{"compound": "B1 scandium monosulfide", "system": "+2.4% uniaxial strain parallel to [110]", "method": "PET-OMat-S (machine-learned potential)", "strain energy [meV/atom]": 2.430, "tension-positive uniaxial stress [GPa]": 1.898}
{"compound": "lithium hexafluorotitanate", "space_group": "No. 162", "system": "shear strain of +1.12% between the [0001] and [1-100] directions", "method": "DFT-r2SCAN", "strain energy [meV/atom]": 0.198, "shear stress τ [GPa]": 0.565}
{"compound": "TiO2(B)", "space_group": "C2/m", "system": "-0.5% uniaxial strain along [010]", "method": "TM", "strain energy [meV/atom]": 0.329, "tension-positive uniaxial stress [GPa]": -1.384}
{"compound": "CaIn2PbBr6 (calcium indium lead bromide)", "space_group": "No. 146", "system": "+3% uniaxial strain parallel to [0001]", "method": "DFT-r2SCAN", "strain energy [meV/atom]": 0.973, "tension-positive uniaxial stress [GPa]": 0.291}
{"compound": "MgCdSSe", "space_group": "No. 160", "system": "-0.75% (0001) biaxial strain", "method": "MS-PBEl", "strain energy [meV/atom]": 1.125, "mean biaxial stress (tension positive) [GPa]": -0.692}
{"compound": "delafossite copper aluminum oxide", "space_group": "No. 166", "system": "+1% uniaxial strain parallel to [0001]", "method": "AM05", "strain energy [meV/atom]": 1.484, "tension-positive uniaxial stress [GPa]": 5.157}
{"compound": "ZnN6 (zinc nitride)", "space_group": "No. 14", "system": "+2% (001) biaxial strain", "method": "PET-MAD-S 1.6+D3(BJ) (machine-learned potential)", "strain energy [meV/atom]": 1.305, "mean biaxial stress (tension positive) [GPa]": 0.745}
{"compound": "AlGa2InSb2As2", "space_group": "No. 8", "system": "-2% uniaxial strain parallel to [001]", "method": "mBEEF", "strain energy [meV/atom]": 1.517, "tension-positive uniaxial stress [GPa]": -1.820}
{"compound": "paramontroseite VO2", "space_group": "Pnma", "system": "+3.6% shear strain between [001] and [100]", "method": "PET-OMat-S (machine-learned potential)", "remark": "doubtful: it relaxed to a cell whose proportions differ from the given one's by over 8%", "strain energy [meV/atom]": 2.146, "shear stress τ [GPa]": 1.543}
{"compound": "zinc aluminum selenide", "space_group": "No. 111", "system": "[110] axis strained by +1.5%, remaining dimensions unchanged", "method": "DFT-PBEsol", "strain energy [meV/atom]": 1.538, "tension-positive uniaxial stress [GPa]": 1.468}
{"compound": "Pt2PbSrBa2O6", "space_group": "No. 8", "system": "-1.6% (010) biaxial strain", "method": "DFT-PBEsol", "strain energy [meV/atom]": 5.499, "mean biaxial stress (tension positive) [GPa]": -3.511}
{"compound": "ScInAl2N4", "space_group": "R3m", "system": "+1% biaxial strain in the (0001) plane", "method": "DFT-PBEsol", "strain energy [meV/atom]": 3.091, "mean biaxial stress (tension positive) [GPa]": 5.118}
{"compound": "magnesium oxide", "space_group": "No. 225", "system": "[001] axis strained by +2%, remaining dimensions unchanged", "method": "DFT-PBEsol", "strain energy [meV/atom]": 3.090, "tension-positive uniaxial stress [GPa]": 5.159}
{"compound": "RbK2ReO4 (rubidium potassium rhenium oxide)", "space_group": "No. 82", "system": "-0.8% (001) biaxial strain", "method": "DFT-r2SCAN", "strain energy [meV/atom]": 0.572, "mean biaxial stress (tension positive) [GPa]": -0.601}
{"compound": "wurtzite gallium nitride", "space_group": "No. 186", "system": "+2.4% uniaxial strain parallel to [1-100]", "method": "DFT-PBEsol", "strain energy [meV/atom]": 5.762, "tension-positive uniaxial stress [GPa]": 6.915}
{"compound": "wurtzite aluminum nitride", "space_group": "No. 186", "system": "-2.25% biaxial strain in (11-20), no Poisson relaxation", "method": "MEAM (force field)", "strain energy [meV/atom]": 17.81, "mean biaxial stress (tension positive) [GPa]": -12.57}